Computed values

When the (10$\bar{1}$0) La$_{3}$CuSiS$_{7}$ surface (space group P6$_{3}$) is calculated with r2SCAN, the ionisation energy is 5.57 eV.